DFT results

Within r2SCAN+rVV10, RbPtPaS₃ (Cmcm, No. 63) is found to have a m*_DOS (electrons) of 15 m₀, a CB effective density of states at 300 K of 1.4e+21 cm^-3, a gap to the next-higher conduction band of 0.00 eV, a valence-band hole effective mass of 1.5 m₀, a density of states effective mass of holes of 2.9 m₀ and an effective density of states at the valence band edge at 300 K of 1.2e+20 cm^-3.
C6H10S (C2/c) was studied in r2SCAN+rVV10, where its m*_DOS (electrons) equals 1.3 m₀, its CB effective density of states at 300 K equals 3.7e+19 cm^-3, its gap to the next-higher conduction band equals 0.34 eV, its valence-band hole effective mass equals 9.0 m₀, its density of states effective mass of holes equals 11 m₀ and its effective density of states at the valence band edge at 300 K equals 9.6e+20 cm^-3.